| compound | symmetry | functional | remark | Mg3Y4Ag–Cd3Y4Ag mixing energy (P4/mmm endmembers as reference) [meV atom⁻¹] |
|---|---|---|---|---|
| ordered Mg2.5Cd0.5Y4Ag | #139 | SG4 | doubtful: it includes the strain energy of another functional's geometry | 1.662 |